First-principles data

interstitial F at the coincidence interface of Al3Sc(111) with Ta-terminated WC-type TaN(0001), most stable interstitial site, one solute atom per 0.87 nm², matched at 1:4 surface cells, rotated by 0°, TaN strained by -1.6% and -1.6% by r²SCAN (remark: not checked against measurements; an idealized interface, with no sites tried inside the TaN) -> ΔE for moving the solute from an interstitial site in bulk Al3Sc to the segregation site (negative = downhill) -0.29 eV